Computed values

compound  space group  system  functional  remark  result
substitutional Ta on the Si site 0.5 Å below the Si/Ti-terminated C54-TiSi2(131) surface  -  c > b > a cell setting  RPBE on rescaled rev-vdW-DF2 geometries  the same calculation in rev-vdW-DF2 missed its lab check on pure metals  formation energy of substitutional Ta on the Si site (referenced to the elemental solids) 0.52 eV; segregation energy ΔE_seg referenced to a like site 4.6 Å beneath the surface (negative values favour this site) -1.00 eV
F on O's site in amorphous InGaZnO4 of low density (5.24 g/cm³)  -  at an O site originally bonded to Zn at 2.02 Å, Zn at 2.04 Å, In at 2.22 Å, In at 2.23 Å  HISS  a learned potential made the glass; not checked against measurements; one site in one model  Fermi level, counted upwards from the conduction band minimum, at which the ion takes two electrons and parts into a neutral O vacancy and a distant ion (charge +1) 0.43 eV
HfZrO4  Pc  N on O's site next to Ta on Hf's site, polar orthorhombic phase, Hf and Zr in alternate (001) planes, charge +1, spin 1/2, on the O site with 2 Hf and 1 Zr at a mean 2.11 Å, about C1 symmetry, nucleus: Ta with 1 N at 2.00 Å and 6 O at 2.01 to 2.17 Å, part of the defect, 2.0 Å from the atom with the most spin  HSE06 hybrid DFT  transition-metal guests' couplings missed their lab check; this charge is never the stable one; the PAW potential made test molecules' isotropic parts too large; the isotropic part lacks core polarization; in a test radical the isotropic part was over 25% off the all-electron value  principal ¹⁸¹Ta HFCC (lowest in magnitude) -78.4 MHz; ¹⁸¹Ta principal hyperfine constant of second-largest magnitude -84.5 MHz; tantalum-181 principal hyperfine parameter of greatest magnitude -86.5 MHz
rhombohedral LaAlO3  R-3c  Ca on La's site next to Ca on La's site, in its lowest form at each charge  DD-r2SCAN  rough, as the host's stress is far from linear; not checked against measurements  relaxation volume (charge state -1, electron reservoir at the VBM) -3.8 Å³; trace of the relaxation volume tensor for q = -1, E_F at the CBM -2.5 Å³
a shorted capacitor of wurtzite Zn0.67Mg0.33O (0001) between Cu(111) electrodes  -  8 cation planes thick, ordered alloy with zigzag chains of the rarer cation, fcc Cu strained to fit the film, abrupt single-domain model  r2SCAN+rVV10  not checked against measurements  out-of-plane lattice strain in the center of the film relative to bulk under the same in-plane strain 0.2 %; avg. out-of-plane polar cation–anion offset (bulk) 0.61 angstrom
a-Ga2O3  -  Ga atom (bonded to 4 O; 3.36 Å from the defect) at an O vacancy (charge +2; the missing O was bonded to 4 Ga; nearest metals Ga at 2.1 Å, Ga at 2.2 Å, Ga at 2.3 Å, Ga at 2.5 Å and Ga at 3.4 Å)  r2SCAN meta-GGA  such values missed their lab check; a learned potential made the glass  ⁷¹Ga quadrupolar coupling constant C_Q 12.8 MHz; EFG asymmetry parameter η 0.65
B_Si point defect near the Si4O5N2/Si(001) interface  -  at a depth of 1.1 Å in the Si from interface 1  TASK  one site in one model; the same calculation in HSE06 missed its lab check  thermodynamic transition level ε(+1/-1) relative to the Si valence band maximum 0.34 eV
•Si≡Si3 defect near the HfSiO4/Si(001) interface  -  0.5 Å into the Si from interface 2, the lower (001) face of Si against HfSiO4, total charge 0, reaction: Si-H + HF → Si-F + H2  r2SCAN + harmonic transition-state theory  one path at one site in one model; only H's modes are counted; no tunnelling; not checked against measurements  forward-rate isotope ratio, H over D, at T = 125 °C 3.1; forward-rate isotope ratio, H over D, at T = 400 °C 2.2; reverse H/D kinetic isotope effect at 125 °C 1.8; reverse H/D kinetic isotope effect at 400 °C 1.9